Simulation summary

C7H2Ag2O6 (C2/c) was studied in r²SCAN+rVV10, where its average Ag Bader charge equals 0.72 e, its average H Bader charge equals 0.17 e, its average C Bader charge equals 0.78 e and its average O Bader charge equals -1.21 e.
HfZr5In4 (P4/mmm) was studied in r2SCAN, where its average Hf Bader charge equals 0.12 e, its average Zr Bader charge equals 0.68 e and its average In Bader charge equals -0.89 e.
Ti5CN4 (Immm) was studied in r2SCAN, where its average Ti Bader charge equals 1.84 e, its average C Bader charge equals -1.94 e and its average N Bader charge equals -1.81 e.
Within r²SCAN+U, KBa2CeF8 (I-4m2) is found to have an average K Bader charge of 0.89 e, an average Ba Bader charge of 1.72 e, an average Ce Bader charge of 2.36 e and an average F Bader charge of -0.84 e.
La2CF2 (P-3m1) was studied in r2SCAN, where its average La Bader charge equals 1.89 e, its average C Bader charge equals -2.09 e and its average F Bader charge equals -0.84 e.
LaAg2 (Cmcm) was studied in r2SCAN, where its average La Bader charge equals 1.28 e and its average Ag Bader charge equals -0.64 e.
Li9Ge4 (Cmcm) was studied in r2SCAN, where its average Li Bader charge equals 0.85 e and its average Ge Bader charge equals -1.91 e.
Within r2SCAN, Ti5ZnGa4 (P4/mmm) is found to have an average Ti Bader charge of 0.97 e, an average Zn Bader charge of -0.99 e and an average Ga Bader charge of -0.97 e.